Task: estimate the r²SCAN+rVV10 on r²SCAN geometries result for the recoil ejection of SiF(OH) from the surface of α-quartz SiO₂ (0001) face, 9.7 geminal silanols per square nanometre, after adding 0.7 HF units per square nanometre (kick along the outward normal to the group SiF(OH) as a whole, which has 2 Si-O bonds to the surface and whose Si lies 3.17 Å below the highest atom, 1.44 nm² cell at 0 K) (remark: not checked against measurements).
Answer: rigid separation energy of neutral SiF(OH) from the surface (no atoms relaxed) 11.44 eV

Q: What does LAK on r²SCAN geometries give for an H atom (of a hydroxyl; nearest O at 0.981 and 1.86 Å; its O has Ga at 1.81 Å (which has 4 O), Ga at 2.06 Å (4 O)) at interstitial H (charge -1; as a hydroxyl; nearest metals Ga at 2.4 Å, Ga at 2.5 Å, Ga at 2.7 Å, Ga at 2.8 Å and In at 3.2 Å) in amorphous In-Ga oxide (In:Ga = 1:2) (remark: such values missed their lab check, which had only other elements; a learned potential made the glass; it may ionize in a larger cell; metals trap two of the electrons, and in HSE06 such forms are almost never as stable as charge +1)?
A: The nuclear quadrupole coupling constant C_Q of ²H is 0.240 MHz and the electric-field-gradient (EFG) asymmetry η is 0.09.

Q: What does HSE06 on r²SCAN geometries give for a Ga atom (bonded to 5 O; 3.97 Å from the defect) at interstitial H (charge +1; as a hydroxyl; nearest metals Zn at 2.4 Å, Ga at 2.5 Å, Zn at 2.6 Å, Zn at 2.6 Å and Zn at 2.8 Å) in amorphous Ga-Zn mixed oxide with a molar Ga-to-Zn ratio of 1:5 (remark: such values missed their lab check; a learned potential made the glass; includes a lasting rearrangement of the glass; the sign means little, as η is near 1)?
A: The ⁷¹Ga quadrupole coupling constant (C_Q) is -8.1 MHz.

Q: What does r²SCAN+rVV10 give for Fe_5/CH₃–Si(111) (one CH₃ on each top-layer Si atom) (lowest flat-lying form) (remark: may include a change of the surface itself; an atom lies within the surface; the lowest form lies wholly beneath the top layer; the flat form isn't level)?
A: The closest Fe···Fe contact within the cluster is 2.50 Å, the nearest-neighbour distance to surface Si is 2.25 Å, the Hirshfeld-partitioned net spin moment on the supported cluster is 4.9 μ_B and the adhesion energy of the cluster to the support, without cluster relaxation energy (positive = attractive) is 11.58 eV.

Task: estimate the r²SCAN on r²SCAN+rVV10 geometries result for the reaction Si-H + HCl → Si-Cl + H2 of one molecule with one Si-H bond in silicon-rich a-SiN:H ([H] = 13 at.%, cell composition Si₅₂N₅₆H₁₆) (at one 1.48 Å bond picked as typical, with the attacked Si bonded to 1 H and 3 N, and the leaving H to 1 Si) (remark: the same calculation in r2SCAN+rVV10 missed its lab check on reaction energies; the glass is a bond-switching model).
Answer: energy of reaction (referenced to the free gas and pristine glass, with the byproduct desorbed to the gas phase, negative when favorable) -0.64 eV

Task: estimate the r²SCAN+rVV10 result for an O atom (bonded to Ru; one of 3 alike) of intact adsorbed RuO4 on hydroxylated monoclinic HfO₂ (001) facet with 7.6 μ-OH groups per nm² (coverage 0.95 per nm²).
Answer: O-Ru bond distance 1.68 Å and height relative to the topmost heavy atom of the surface before adsorption 3.7 Å

Task: estimate the LDA result for zinc blende AlN with Sr on 12.5% of the cation sites and Sn on 12.5% of the cation sites (stress-free, one quasi-random Al36Sr6Sn6N48 cell) (remark: not checked against measurements).
Answer: lattice constant a 4.543 Å

Task: estimate the PBEsol ΔSCF on r²SCAN+rVV10 geometries result for a surface N atom (bonded to 5 Ti, and to Ti of the adsorbate; 0.1 Å above the adsorbate-free surface's top heavy atom) beside intact adsorbed TiBr4 on bare TiN(100) surface (coverage 0.86 per nm²) (remark: its lab check passed, but had no case like this).
Answer: N 1s core-level binding energy relative to EF (calibrated against one experimental peak) 397.79 eV and N 1s CLS relative to the substrate component 0.36 eV

Task: estimate the r²SCAN+rVV10 result for antipolar orthorhombic (Pbca) Hf₀.₅Zr₀.₅O₂ doped with 12.5 cat.% La, charge-compensated by oxygen vacancies on 3.12% of the O sites (clamped to the polar phase's (111) plane at +2% biaxial strain, in its own lowest orientation, one quasi-random Hf14Zr14La4O62 cell) (remark: not checked against measurements; the polar phase is strongly distorted).
Answer: relative energy with respect to the ferroelectric Pca2_1 film -1.1 meV per formula unit

Task: estimate the PBEsol on HSE06 geometries result for a Sc atom occupying an Al lattice site complexed with a Ge atom occupying an Al lattice site (Sc(Al)–Ge(Al)) in aluminium nitride (AlN) (charge 0, spin 1/2, about C1 symmetry, nucleus: Sc with 4 N at 2.05 to 2.10 Å, part of the defect, 2.86 Å from the atom with the most spin) (remark: transition-metal guests' couplings missed their lab check; this charge is never the stable one).
Answer: isotropic ⁴⁵Sc hyperfine coupling constant A_iso 22.6 MHz and axial ⁴⁵Sc HFC parameter b (A∥ = A_iso + 2b) 19.6 MHz

Q: What does r²SCAN on HSE06 geometries give for a Co atom occupying a La lattice site (Co(La)) in A-lanthanum sesquioxide (charge +1, spin 5/2, about C3v symmetry, nucleus: O with 1 Co at 1.84 Å and 3 La at 2.40 Å, 1.84 Å from the atom with the most spin) (remark: in a test radical the isotropic part was over 25% off the all-electron value)?
A: The ¹⁷O A_iso is -16.5 MHz and the uniaxial hyperfine constant b of the oxygen-17 nucleus (A∥ = a + 2b) is -4.50 MHz.

Task: estimate the HSE06 result for a Zr vacancy complexed with a P atom occupying a Si lattice site (V(Zr)–P(Si)) in zirconium(IV) silicate (ZrSiO₄) [I4₁/amd] (charge 0, spin 1/2, about C1 symmetry, nucleus: Si with 4 O at 1.63 Å, 3.46 Å from the atom with the most spin) (remark: this charge is never the stable one; the isotropic part lacks core polarization).
Answer: A_iso(²⁹Si) 1.08 MHz and anisotropic part b of the silicon-29 hyperfine interaction (where A∥ = a + 2b) -0.38 MHz

Q: What does PBEsol at r²SCAN's lattice give for a N atom occupying an O lattice site complexed with a Ga atom occupying a Sn lattice site (N(O)–Ga(Sn)) in rutile tin(IV) oxide [P4₂/mnm] (charge +4, C1 symmetry, local vibrational mode: the highest of 4 found about its light atoms) (remark: its lab check passed, but had no case like this)?
A: The harmonic vibrational frequency is 1239 1/cm.

Q: What does one-shot HSE06 on r²SCAN+rVV10 orbitals and geometries give for a substrate-free ZrO₂ film with a thickness of 8 cation layers, cut parallel to the (011) plane of the polar Pca21 crystal (polar axis c, with 1 × (3 O replaced by 2 N) on each face per 38 Å² cell) (remark: not checked against measurements; the k-mesh can miss a band edge)?
A: The depth of the bulk conduction band minimum below the vacuum level of the positive polar face is 1.51 eV and the bulk-referenced electron affinity (negative polarization face) is 2.07 eV.

Task: estimate the HISS + one-dimensional multiphonon theory with HSE06 coupling result for Ag on Mg's site in MgO [Fm-3m] (net spin 1 μB at charge 0 and 0 μB at charge -1) (remark: from an extrapolated curve; other routes probably dominate; depends on where the coupling is taken; such values missed their lab check badly, and real capture can be far faster).
Answer: hole capture cross section by direct multiphonon emission at 300 K for the defect in charge state -1 4.2e-23 cm²

Task: estimate the r²SCAN+rVV10 result for the band of the skeletal bend at N bonded to two C and two Ru (mixed with the rock of CH3 bonded to N; the higher in wavenumber of 2 such; one mode per cell) at the reacting site after the step Ta(NMe2)5 → Ta(NMe2)4* + NMe2* on clean Ru(0001) (1.0 nm² cell) (remark: the product may have lower forms).
Answer: relative weight of the specified vibration in the band 57 %

Task: estimate the RPBE result for N impurity at the bcc W Σ9 (114)[11̄0] symmetric tilt GB (1.17 solute atoms per nm²) (remark: the same calculation in r2SCAN missed its lab check).
Answer: energy change on moving the solute from its most stable bulk W site to the most stable segregation site (negative if bound) -2.42 eV

Q: What does LDA give for monoclinic Hf₀.₇₅Zr₀.₂₅O₂, space group P21/c, with Ti substituted on 6.25% of the cation sublattice (stress-free, one quasi-random Hf23Zr7Ti2O64 cell) (remark: not checked against measurements)?
A: The shortest pseudocubic lattice parameter is 5.042 Å, the intermediate edge length of the pseudocubic cell is 5.130 Å and the length of the longest pseudocubic cell edge is 5.214 Å.

Q: What does r2SCAN give for a Li atom occupying a Ga lattice site complexed with an Al atom occupying a Ga lattice site (Li(Ga)–Al(Ga)) in gallium mononitride (GaN) (net spin 3 μB at charge +1 and 2 μB at charge 0) (remark: the same atoms are lower as another defect; the spin is unsure; one charge would lose its carrier to a band; this method missed its lab check)?
A: The (+/0) CTL above the VBM is -0.15 eV and the (+/0) CTL below the CBM is 2.51 eV.

Task: estimate the PBEsol on r²SCAN geometries result for the recoil ejection of Ge from the surface of initially bare Ge(100), with buckled dimers (p(2×2)), then modified (added O: 3.1 per nm²) (kick along the outward normal to the Ge atom, which has 1 Ge-Ge and 3 Ge-O bonds to the surface and is outermost, 1.28 nm² cell at 0 K) (remark: the same calculation in r2SCAN missed its lab check on differences between elements' cohesive energies).
Answer: unrelaxed binding energy of Ge (cost of removal as a neutral atom, all atoms fixed) 7.34 eV

Q: What does ωB97X-D3(BJ) give for gaseous Te(OiPr)2 (name: diisopropoxotellurium)?
A: The distance from the tellurium centre to a ligand oxygen atom is 1.936 Å and the bond angle ∠(O–Te–O) is 101 °.

Q: What does HSE06 on r²SCAN geometries give for an In atom (bonded to 6 O; 3.56 Å from the defect) at an O vacancy (charge +2; the missing O was bonded to 3 In; nearest metals In at 2.3 Å, In at 2.3 Å, In at 2.6 Å, In at 3.0 Å and In at 3.5 Å) in In₂O₃ (amorphous) (remark: such values missed their lab check, which had only other elements; a learned potential made the glass; includes a lasting rearrangement of the glass)?
A: The ¹¹⁵In quadrupolar coupling constant C_Q is 188 MHz.

Q: What does RPBE//rev-vdW-DF2 give for the surface reaction Hf(NH₃)I₂_ads → HfI₂_ads + NH₃_ads at the Hf/N-terminated (100) surface of HfN?
A: The energy barrier for the surface reaction from the adsorbed initial state is 0.73 eV.

Q: What does r²SCAN with a full core hole give for an O atom (neighbours Zn at 1.93 Å (which has 4 O), Zn at 1.94 Å (3 O), Zn at 1.98 Å (4 O), In at 2.34 Å (6 O)) in non-crystalline InGaZnO₄ formed by cooling at 270 kelvin per picosecond (defect-free, quenched sample 6, 1 eV broadening, energy scale calibrated to ZnO's measured peak) (remark: such values missed their lab check; a learned potential made the glass)?
A: The energy of the 5th of 5 peaks in the oxygen K-edge X-ray absorption spectrum is 546.3 eV.

Task: estimate the HSE06 result for interstitial O near the interface of Hf₀.₅Zr₀.₅O₂/SiO₂ on Si(001) (1.5 Å into the amorphous SiO2 from interface 2, the first interface of SiO2 with Hf0.5Zr0.5O2, bonded to 1 O + 1 Si at charge 0, bonded to 2 Si at charge -2) (remark: one site in one model; shallow levels aren't counted).
Answer: equilibrium charge state for any Fermi level position in the Si gap -2 e

Q: What does r²SCAN+rVV10 give for a single molybdenum adatom on Cu(111) whose surface layer is a quarter Mn (remark: this method missed its lab check on metal adatoms; functionals disagree on its spin; the added element's arrangement is assumed)?
A: The adatom adsorption energy, E_ads = E(slab+atom) − E(slab) − E(atom) is -2.770 eV.

Task: estimate the HSE06-D3(BJ)//r²SCAN+rVV10 result for a neutral Al atom on C's site in bare diamond(001) (2×1) surface (1.01 nm² cell) (remark: r2SCAN+rVV10 missed its lab check; includes a rearrangement of the surface; its electronic state is in doubt).
Answer: layer-9-to-layer-3 segregation energy, beneath-dimer-row position, negative values favour segregation -5.44 eV and E_seg, 9th → 4th layer, under a dimer row (negative if favorable) -1.14 eV

Task: estimate the r²SCAN with HSE06 band edges result for a vanadium atom occupying an Y lattice site in trigonal yttrium oxide fluoride (remark: less sure for a partly filled d or f shell; the carriers may be the host's own; a charge may not be stable; the host's gap may be too narrow; this method missed its lab check).
Answer: (-/2-) CTL above the VBM 5.99 eV, (-/2-) CTL below the CBM 0.65 eV, (2-/3-) CTL above the VBM 6.32 eV and (2-/3-) CTL below the CBM 0.32 eV

Task: estimate the rev-vdW-DF2 result for SiH₃N(CH₃)₂* → SiH₂N(CH₃)₂* + H* on I-precovered, Si-terminated tetragonal MoSi₂(112) (5.6 I/nm²) (1.24 nm² cell) (remark: this method missed its lab check on clean surfaces' barriers; the surface itself rearranges; the layer rearranges into a higher form than its reference, and a lower one may exist; the search may have missed a lower arrangement of the layer; any barrier to entering the layer is left out).
Answer: saddle-point energy with respect to the gaseous reactant 0.13 eV

Task: estimate the r2SCAN result for an O atom (bonded to 2 In and 1 Ga; 3.56 Å from the defect) at an O vacancy holding two H (charge +2; as one H on metal and a hydroxyl; the missing O was bonded to 2 In and 1 Ga; nearest metals In at 2.0 Å, In at 2.1 Å, Ga at 2.8 Å, Ga at 3.0 Å and Ga at 3.4 Å) in amorphous oxide with a metal composition of In:Ga:Zn = 3:2:1 (remark: such values missed their lab check; a learned potential made the glass).
Answer: ¹⁷O QCC (C_Q) -3.91 MHz and electric-field-gradient (EFG) asymmetry η 0.21

Task: estimate the PBEsol result for Co diffusion along the coincidence interface of Ru(0001) with Ti-terminated TiN(111) (matched at 16:13 surface cells, rotated by 13.9°, TiN strained by 0.3% and 0.3%) (remark: the same calculation in r2SCAN missed its lab check; an idealized interface).
Answer: energy of substitutional Co above the most favourable Co configuration there 0.00 eV, energy of the Co_Ru–V_Ru pair relative to the most stable Co state there 1.90 eV and interstitial or interstitialcy Co defect energy, with the most stable Co state there as zero 2.74 eV

Q: What does HSE06 give for a Cr atom occupying a Ge lattice site (Cr(Ge)) in argutite (germanium(IV) oxide) (net spin 2 μB at charge 0 and 3 μB at charge -1) (remark: such values missed their lab check)?
A: The PL band width W(0 K) for electron capture by the 0 state is 0.64 eV.